{"formula": "RuH₂(PF₃) adsorbate on the Al/Ru-terminated RuAl(110) facet", "xc": "rev-vdW-DF2", "remark": "a ligand is bound by another atom than usual; some starts fell apart, so it may be short-lived", "max. Ru-H bond length (adsorbate) [Å]": 1.75}